Relaxed structures from a DFT study of Bi on Ge's site next to In on Ge's site in Ge (Fd-3m)

They can include metastable forms and reference structures, such as a clean host or a free molecule. Learned potentials proposed many of the starting structures, and made any amorphous part.

A periodic cell (BiGe254In), relaxed in HSE06:
256
Lattice="-11.372 11.372 11.372 11.372 -11.372 11.372 11.372 11.372 -11.372" pbc="T T T"
Ge 8.527 8.56 -8.5
Ge 12.796 7.129 -7.086
Ge 9.948 9.972 -7.089
Ge 7.114 12.795 -7.114
Ge 8.524 5.69 -5.685
Ge 14.217 5.688 -5.68
Ge 5.683 8.531 -5.683
Ge 11.368 8.544 -5.673
Ge 8.529 11.386 -5.674
Ge 7.106 4.264 -4.264
Ge 12.796 4.266 -4.261
Ge 4.264 7.104 -4.265
Ge 9.95 7.108 -4.264
Ge 7.111 9.95 -4.265
Ge 4.285 12.79 -4.286
Ge 2.837 2.844 -2.838
Ge 8.531 2.847 -2.843
Ge 14.215 2.843 -2.841
Ge 5.687 5.684 -2.842
Ge 11.368 5.684 -2.843
Ge 2.845 8.523 -2.845
Ge 8.53 8.528 -2.842
Ge 14.2 8.517 -2.843
Ge 5.691 11.37 -2.845
Ge 1.557 12.658 -1.525
Ge 7.114 1.43 -1.42
Ge 12.783 1.432 -1.421
Ge 18.479 1.421 -1.421
Ge 4.264 4.264 -1.422
Ge 9.95 4.264 -1.421
Ge 15.636 4.265 -1.421
Ge 1.424 7.104 -1.423
Ge 7.12 7.094 -1.423
Ge 12.785 7.1 -1.42
Ge 4.3 9.915 -1.427
Ge 9.951 9.951 -1.422
Ge 7.111 12.791 -1.423
Ge 4.273 15.636 -1.421
Ge 1.449 18.522 -1.439
Ge 2.843 0.001 -0.002
Ge 8.534 0.005 -0.001
Ge 14.197 0.018 0.001
Ge 19.898 0 0
Ge 5.686 2.844 0
Ge 11.367 2.848 0.002
Ge 17.058 2.843 -0.001
Ge 2.843 5.684 0
Ge 8.534 5.68 0.002
Ge 14.209 5.681 -0.001
Ge -0.001 8.52 0
Ge 5.708 8.507 0.001
Ge 11.371 8.529 0
Ge 2.898 11.316 0.011
Ge 8.53 11.371 0
Bi 0.011 14.205 0.012
Ge 5.695 14.216 0
Ge 2.874 17.097 -0.014
Ge 1.419 -1.42 1.419
Ge 7.114 -1.415 1.42
Ge 12.79 -1.418 1.421
Ge 18.473 -1.416 1.423
Ge 4.261 1.422 1.418
Ge 9.951 1.425 1.423
Ge 15.633 1.425 1.421
Ge 1.411 4.264 1.411
Ge 7.107 4.264 1.422
Ge 12.79 4.264 1.423
Ge -1.424 7.104 1.424
Ge 4.268 7.104 1.421
Ge 9.951 7.108 1.422
Ge 15.63 7.1 1.419
Ge 1.422 9.936 1.422
Ge 7.111 9.947 1.421
Ge 4.278 12.793 1.422
Ge -1.439 18.522 1.45
Ge -1.526 12.657 1.557
Ge 1.558 15.741 1.558
Ge 2.843 -2.838 2.843
Ge 14.209 -2.841 2.843
Ge -0.002 0.001 2.843
Ge 5.684 0 2.838
Ge 11.37 0 2.842
Ge 17.056 0.005 2.843
Ge -2.839 2.844 2.838
Ge 2.825 2.842 2.825
Ge 8.527 2.843 2.843
Ge 14.215 2.845 2.842
Ge 0 5.684 2.844
Ge 5.686 5.685 2.844
Ge 11.372 5.688 2.843
Ge -2.846 8.523 2.845
Ge 2.847 8.523 2.847
Ge 8.529 8.529 2.844
Ge 5.692 11.368 2.847
Ge 0.011 11.316 2.898
Ge 2.898 14.204 2.899
Ge -0.015 17.097 2.875
Ge 9.948 -1.44 4.242
Ge 4.236 4.265 4.236
Ge 15.655 4.266 4.242
Ge 9.95 9.979 4.236
Ge 7.111 -4.264 4.265
Ge 18.475 -4.26 4.266
Ge 4.264 -1.419 4.264
Ge 15.636 -1.421 4.262
Ge 1.418 1.422 4.261
Ge 7.101 1.42 4.259
Ge 12.791 1.424 4.264
Ge -1.422 4.264 4.264
Ge 9.947 4.268 4.262
Ge -4.265 7.104 4.265
Ge 1.421 7.104 4.268
Ge 7.111 7.104 4.269
Ge 12.795 7.114 4.259
Ge -1.427 9.915 4.3
Ge 4.267 9.948 4.267
Ge -4.286 12.79 4.286
Ge 1.422 12.793 4.279
Ge 7.111 12.794 4.268
Ge -1.421 15.636 4.274
Ge 4.3 15.642 4.3
Ge 5.644 2.844 5.644
Ge 11.371 8.571 5.644
Ge 8.53 -5.687 5.687
Ge 14.2 -5.686 5.698
Ge 11.368 -2.856 5.671
Ge 5.683 -2.846 5.684
Ge 2.837 0 5.685
Ge 8.527 -0.029 5.654
Ge 14.215 0 5.681
Ge 0 2.844 5.686
Ge 11.368 2.846 5.683
Ge 17.07 2.847 5.671
Ge -2.843 5.684 5.687
Ge 2.844 5.685 5.686
Ge 8.531 5.683 5.695
Ge 14.243 5.688 5.654
Ge -5.684 8.531 5.684
Ge 0.001 8.507 5.708
Ge 5.688 8.526 5.689
Ge -2.846 11.37 5.692
Ge 2.847 11.368 5.692
Ge 8.529 11.371 5.686
Ge -0.001 14.215 5.695
Ge 5.708 14.214 5.708
Ge 7.12 -7.106 7.121
Ge 12.785 -7.109 7.115
Ge 4.264 -4.264 7.111
Ge 9.95 -4.265 7.107
Ge 1.419 -1.415 7.115
Ge 7.103 -1.423 7.103
Ge 12.796 -1.443 7.086
Ge -1.421 1.43 7.115
Ge 4.259 1.42 7.102
Ge 9.933 1.393 7.065
Ge 7.06 4.24 7.06
Ge -4.264 4.264 7.107
Ge 1.422 4.264 7.107
Ge 12.821 4.282 7.065
Ge -1.424 7.094 7.121
Ge 4.268 7.104 7.111
Ge 9.975 7.155 7.061
Ge 1.421 9.947 7.111
Ge 7.111 9.946 7.111
Ge -4.265 9.95 7.111
Ge -7.114 12.795 7.115
Ge -1.424 12.791 7.111
Ge 4.268 12.794 7.111
Ge 8.424 2.742 8.424
Ge 11.471 5.79 8.425
Ge 8.534 -8.531 8.535
Ge 5.687 -5.687 8.531
Ge 11.368 -5.687 8.531
Ge 8.524 -2.845 8.524
Ge -0.001 0.005 8.534
Ge 5.654 -0.029 8.527
Ge 11.358 -0.031 8.491
Ge -2.843 2.847 8.531
Ge 2.843 2.843 8.527
Ge 14.246 2.857 8.49
Ge -5.685 5.691 8.525
Ge 0.002 5.68 8.535
Ge 5.694 5.683 8.532
Ge -2.843 8.528 8.531
Ge 2.844 8.529 8.53
Ge 8.531 8.52 8.532
Ge -8.501 8.56 8.527
Ge -5.675 11.386 8.529
Ge 0 11.371 8.531
Ge 5.686 11.371 8.53
In 9.753 4.46 9.754
Ge 4.242 -1.44 9.949
Ge 7.065 1.393 9.934
Ge 4.262 4.268 9.947
Ge -7.089 9.973 9.949
Ge 4.236 9.979 9.95
Ge 9.947 9.953 9.947
Ge 12.79 -9.952 9.951
Ge 9.951 -7.108 9.951
Ge 7.106 -4.265 9.951
Ge 9.951 -1.431 9.951
Ge 1.422 1.425 9.951
Ge -1.422 4.264 9.951
Ge -4.264 7.108 9.951
Ge 1.422 7.108 9.951
Ge 7.06 7.155 9.975
Ge -1.422 9.951 9.951
Ge 11.367 -8.531 11.367
Ge 8.531 -5.687 11.368
Ge 5.67 -2.856 11.368
Ge 2.841 0 11.37
Ge 8.49 -0.032 11.358
Ge 0.001 2.848 11.367
Ge 5.682 2.846 11.369
Ge -2.843 5.684 11.368
Ge 2.843 5.688 11.372
Ge -5.674 8.544 11.368
Ge 0 8.529 11.371
Ge 11.368 8.532 11.369
Ge 5.643 8.571 11.372
Ge 8.424 5.791 11.472
Ge 9.95 -9.952 12.791
Ge 7.114 -7.109 12.785
Ge 1.42 -1.418 12.79
Ge 7.086 -1.443 12.797
Ge -1.422 1.432 12.783
Ge 4.263 1.424 12.791
Ge -4.261 4.266 12.796
Ge 1.422 4.264 12.791
Ge 7.065 4.282 12.822
Ge -7.087 7.129 12.796
Ge -1.421 7.1 12.785
Ge 4.259 7.113 12.795
Ge 5.697 -5.686 14.2
Ge 2.843 -2.841 14.21
Ge 0 0.018 14.197
Ge 5.68 0 14.215
Ge -2.842 2.843 14.216
Ge 2.841 2.845 14.215
Ge 8.49 2.857 14.246
Ge -5.681 5.688 14.217
Ge -0.001 5.681 14.21
Ge 5.654 5.688 14.244
Ge -2.843 8.518 14.2
Ge 4.261 -1.421 15.636
Ge 1.42 1.425 15.633
Ge -1.421 4.265 15.636
Ge 1.419 7.1 15.63
Ge 4.242 4.266 15.655
Ge 2.843 0.005 17.057
Ge -0.001 2.843 17.058
Ge 5.67 2.847 17.071
Ge 4.266 -4.26 18.475
Ge 1.423 -1.416 18.474
Ge -1.421 1.421 18.479
Ge 0 0 19.899

A periodic cell (BiGe254In), relaxed in r2SCAN:
256
Lattice="-11.352 11.352 11.352 11.352 -11.352 11.352 11.352 11.352 -11.352" pbc="T T T"
Ge 8.512 8.546 -8.484
Ge 12.774 7.117 -7.072
Ge 9.931 9.955 -7.075
Ge 7.103 12.773 -7.101
Ge 8.509 5.68 -5.674
Ge 14.192 5.678 -5.669
Ge 5.674 8.516 -5.673
Ge 11.348 8.53 -5.661
Ge 8.514 11.367 -5.664
Ge 5.69 14.193 -5.692
Ge 7.094 4.257 -4.256
Ge 12.773 4.259 -4.253
Ge 4.257 7.091 -4.257
Ge 9.933 7.096 -4.256
Ge 7.099 9.932 -4.257
Ge 4.279 12.768 -4.279
Ge 2.832 2.838 -2.832
Ge 8.516 2.842 -2.837
Ge 14.19 2.838 -2.836
Ge 5.677 5.674 -2.837
Ge 11.347 5.673 -2.837
Ge 2.84 8.508 -2.84
Ge 8.515 8.513 -2.837
Ge 14.175 8.502 -2.837
Ge 5.682 11.35 -2.84
Ge 1.559 12.631 -1.526
Ge 1.416 1.417 -1.418
Ge 7.102 1.427 -1.417
Ge 12.76 1.429 -1.418
Ge 18.446 1.418 -1.418
Ge 4.257 4.256 -1.418
Ge 9.933 4.256 -1.418
Ge 15.608 4.257 -1.418
Ge 1.421 7.091 -1.42
Ge 7.108 7.081 -1.42
Ge 12.762 7.087 -1.417
Ge 4.294 9.896 -1.424
Ge 9.933 9.933 -1.418
Ge 7.099 12.768 -1.42
Ge 4.266 15.608 -1.418
Ge 1.448 18.489 -1.435
Ge 2.838 0.001 -0.001
Ge 8.519 0.005 0
Ge 14.172 0.018 0.001
Ge 19.864 -0.001 0.001
Ge 5.676 2.839 0.001
Ge 11.347 2.843 0.002
Ge 17.028 2.837 -0.001
Ge 2.838 5.674 0.001
Ge 8.52 5.67 0.003
Ge 14.184 5.67 0
Ge -0.001 8.504 0
Ge 5.698 8.491 0.002
Ge 11.35 8.514 0.001
Ge 2.895 11.295 0.011
Ge 8.515 11.351 0.001
Bi 0.007 14.182 0.008
Ge 5.685 14.19 0
Ge 2.871 17.067 -0.012
Ge 1.417 -1.418 1.417
Ge 7.103 -1.412 1.418
Ge 12.768 -1.416 1.419
Ge 18.441 -1.414 1.422
Ge -1.419 1.417 1.416
Ge 4.254 1.42 1.417
Ge 9.933 1.422 1.421
Ge 15.606 1.422 1.419
Ge 1.408 4.256 1.409
Ge 7.094 4.256 1.42
Ge 12.768 4.256 1.421
Ge -1.421 7.091 1.422
Ge 4.26 7.091 1.419
Ge 9.933 7.095 1.42
Ge 15.602 7.087 1.418
Ge 1.419 9.918 1.42
Ge 7.099 9.929 1.419
Ge 4.271 12.77 1.42
Ge -1.436 18.489 1.448
Ge -1.527 12.631 1.559
Ge 1.559 15.716 1.559
Ge 2.838 -2.832 2.839
Ge 14.184 -2.837 2.838
Ge -0.002 0.001 2.839
Ge 5.675 0 2.833
Ge 11.35 -0.001 2.837
Ge 17.027 0.005 2.838
Ge -2.833 2.838 2.833
Ge 2.82 2.837 2.821
Ge 8.512 2.837 2.839
Ge 14.19 2.839 2.837
Ge 0 5.674 2.839
Ge 5.676 5.675 2.84
Ge 11.352 5.678 2.839
Ge -2.841 8.508 2.841
Ge 2.842 8.508 2.843
Ge 8.514 8.514 2.84
Ge 5.682 11.348 2.843
Ge 0.01 11.295 2.895
Ge 2.895 14.179 2.895
Ge -0.013 17.067 2.872
Ge 9.931 -1.439 4.235
Ge 4.228 4.257 4.229
Ge 15.628 4.258 4.235
Ge 9.932 9.961 4.229
Ge 7.099 -4.257 4.258
Ge 18.442 -4.253 4.259
Ge 4.257 -1.416 4.258
Ge 15.609 -1.42 4.254
Ge 1.416 1.42 4.255
Ge 7.089 1.417 4.252
Ge 12.769 1.421 4.257
Ge -1.419 4.256 4.257
Ge 9.93 4.26 4.255
Ge -4.258 7.091 4.258
Ge 1.418 7.091 4.261
Ge 7.098 7.091 4.262
Ge 12.773 7.1 4.252
Ge -1.424 9.896 4.294
Ge 4.259 9.93 4.26
Ge -4.28 12.768 4.28
Ge 1.419 12.77 4.272
Ge 7.099 12.771 4.261
Ge -1.419 15.608 4.267
Ge 4.294 15.614 4.294
Ge 8.512 -0.03 5.645
Ge 5.633 2.838 5.634
Ge 14.219 5.677 5.645
Ge 11.351 8.556 5.634
Ge 8.515 -5.677 5.677
Ge 14.175 -5.677 5.688
Ge 11.348 -2.852 5.66
Ge 5.674 -2.841 5.674
Ge 2.832 0 5.675
Ge 14.19 -0.001 5.671
Ge 0 2.839 5.677
Ge 11.349 2.841 5.673
Ge -2.837 5.674 5.677
Ge 2.839 5.675 5.677
Ge 8.516 5.673 5.685
Ge -5.674 8.516 5.674
Ge 0.001 8.491 5.699
Ge 5.678 8.511 5.679
Ge -2.841 11.349 5.683
Ge 2.842 11.348 5.683
Ge 8.514 11.351 5.677
Ge -5.692 14.193 5.691
Ge -0.001 14.19 5.686
Ge 5.699 14.188 5.699
Ge 7.047 4.232 7.047
Ge 9.958 7.143 7.047
Ge 7.108 -7.094 7.109
Ge 12.762 -7.097 7.103
Ge 4.257 -4.257 7.099
Ge 9.933 -4.258 7.095
Ge 1.417 -1.412 7.104
Ge 7.09 -1.421 7.091
Ge 12.774 -1.442 7.073
Ge -1.418 1.427 7.103
Ge 4.251 1.417 7.09
Ge 9.916 1.39 7.053
Ge -4.256 4.257 7.095
Ge 1.419 4.256 7.095
Ge 12.8 4.274 7.053
Ge -1.421 7.081 7.109
Ge 4.261 7.091 7.099
Ge -4.258 9.932 7.099
Ge 1.418 9.929 7.099
Ge 7.098 9.928 7.099
Ge -7.102 12.773 7.104
Ge -1.421 12.768 7.099
Ge 4.26 12.771 7.099
Ge 8.407 2.736 8.408
Ge 11.453 5.782 8.408
Ge 8.52 -8.517 8.52
Ge 5.677 -5.677 8.516
Ge 11.347 -5.677 8.517
Ge 8.509 -2.84 8.51
Ge -0.001 0.005 8.52
Ge 5.644 -0.03 8.513
Ge 11.339 -0.033 8.475
Ge -2.838 2.842 8.517
Ge 2.838 2.837 8.513
Ge 14.223 2.851 8.475
Ge -5.675 5.68 8.51
Ge 0.002 5.67 8.52
Ge 5.684 5.673 8.517
Ge -8.485 8.546 8.513
Ge -2.837 8.513 8.516
Ge 2.839 8.514 8.515
Ge 8.516 8.505 8.517
Ge -5.665 11.367 8.515
Ge 0 11.351 8.516
Ge 5.676 11.351 8.515
In 9.729 4.46 9.73
Ge 9.933 -7.096 9.934
Ge 7.094 -4.258 9.934
Ge 4.234 -1.439 9.932
Ge 9.933 -1.429 9.934
Ge 1.42 1.422 9.934
Ge 7.052 1.39 9.917
Ge -1.419 4.256 9.934
Ge 4.255 4.26 9.93
Ge -4.256 7.096 9.934
Ge 1.419 7.095 9.934
Ge -1.419 9.933 9.934
Ge 9.93 9.935 9.93
Ge -7.076 9.955 9.932
Ge 4.228 9.961 9.933
Ge 7.047 7.143 9.958
Ge 11.347 -8.516 11.348
Ge 8.516 -5.677 11.348
Ge 5.66 -2.852 11.349
Ge 8.474 -0.033 11.339
Ge 0.001 2.843 11.348
Ge 5.673 2.841 11.349
Ge -2.838 5.673 11.348
Ge -5.662 8.53 11.349
Ge 11.349 8.517 11.349
Ge 2.836 -0.001 11.351
Ge 2.838 5.678 11.353
Ge 0 8.514 11.351
Ge 5.633 8.556 11.352
Ge 8.407 5.782 11.454
Ge 7.102 -7.097 12.763
Ge 1.418 -1.416 12.769
Ge 7.072 -1.442 12.775
Ge -1.419 1.429 12.761
Ge 4.256 1.421 12.769
Ge -4.253 4.259 12.774
Ge 1.42 4.256 12.768
Ge 7.052 4.274 12.8
Ge -7.073 7.117 12.775
Ge -1.418 7.087 12.763
Ge 4.251 7.1 12.773
Ge 5.687 -5.677 14.176
Ge 2.837 -2.837 14.185
Ge 0 0.018 14.173
Ge 5.67 -0.001 14.191
Ge -2.837 2.838 14.191
Ge 2.836 2.839 14.191
Ge 8.474 2.851 14.223
Ge -5.67 5.678 14.193
Ge -0.001 5.67 14.185
Ge 5.644 5.677 14.22
Ge -2.838 8.502 14.176
Ge 4.253 -1.42 15.61
Ge 1.418 1.422 15.607
Ge -1.418 4.257 15.609
Ge 4.234 4.258 15.629
Ge 1.417 7.087 15.603
Ge 2.838 0.005 17.027
Ge -0.002 2.837 17.029
Ge 4.258 -4.253 18.443
Ge 1.421 -1.414 18.442
Ge -1.419 1.418 18.447
Ge 0 -0.001 19.864
